{"formula": "amorphous Ga2O3 (a-Ga2O3)", "case": "Ga atom (bonded to 4 O; 3.94 Å from the defect) at an O vacancy (charge 0; the missing O was bonded to 3 Ga; nearest metals Ga at 1.6 Å, Ga at 1.6 Å, Ga at 2.7 Å, Ga at 3.1 Å and Ga at 3.6 Å)", "xc": "r²SCAN", "remark": "such values missed their lab check; a learned potential made the glass", "quadrupole coupling C_Q of ⁷¹Ga [MHz]": -14.1, "field-gradient asymmetry η": 0.88}
{"formula": "non-crystalline Ga-Zn oxide of metal composition Ga:Zn = 2:1", "case": "Ga atom (bonded to 5 O at 1.86 to 2.15 Å), defect-free, quenched sample 5", "xc": "r2SCAN with semicore states", "remark": "such values missed their lab check; a learned potential made the glass", "quadrupole coupling C_Q of ⁷¹Ga [MHz]": -8.7}
{"formula": "non-crystalline In-Ga oxide of metal composition In:Ga = 1:5", "case": "Ga atom (bonded to 5 O; 3.78 Å from the defect) at an O vacancy holding one H (charge +1; as H on metal; the missing O was bonded to 1 In and 2 Ga; nearest metals Ga at 1.7 Å, In at 2.1 Å, Ga at 2.3 Å, Ga at 3.2 Å and Ga at 3.4 Å)", "xc": "HSE06 on r2SCAN geometries", "remark": "such values missed their lab check; a learned potential made the glass", "quadrupole coupling C_Q of ⁷¹Ga [MHz]": 15.0}
{"formula": "non-crystalline In-Ga oxide of metal composition In:Ga = 1:2", "case": "Ga atom (bonded to 5 O; 3.11 Å from the defect) at interstitial H (charge -1; as H on metal; nearest metals Ga at 1.5 Å, Ga at 1.9 Å, Ga at 2.8 Å, In at 3.0 Å and Ga at 3.1 Å)", "xc": "r²SCAN", "remark": "such values missed their lab check; a learned potential made the glass; usually not the lowest form at this charge", "quadrupole coupling C_Q of ⁷¹Ga [MHz]": -18.4, "field-gradient asymmetry η": 0.71}
{"formula": "non-crystalline Ga-Zn oxide of metal composition Ga:Zn = 1:1", "case": "Ga atom (bonded to 4 O at 1.80 to 1.89 Å), defect-free, quenched sample 6", "xc": "r2SCAN with semicore states", "remark": "such values missed their lab check; a learned potential made the glass", "quadrupole coupling C_Q of ⁷¹Ga [MHz]": 9.3}